Calculated properties

- Sc4SiGe3 (P-1), P-1 order with 25% unlike pairs: DFT (r2SCAN) E_form -0.90 eV atom⁻¹
- intermetallic MoRu3Ni2 (Amm2, #38): rev-vdW-DF2 cell volume per atom 13.1 Å³ per atom